{"formula": "Sr2Cu6Ge2P3", "sg": "I4/mmm, No. 139", "xc": "r²SCAN", "electron occupation of the 3p subshell per phosphorus atom": 4.3, "P 3p-band center vs. E_F (occupied states) [eV]": -4.07}